When V_Cu^0 (site 3 of 3) in trigonal CdCu3O4 [P3m1] (32-site supercell) is calculated with HSE06, the net spin magnetization integrated over the cell is 13 μB and the maximum spin magnetic moment on a single atom is 0.790 μB.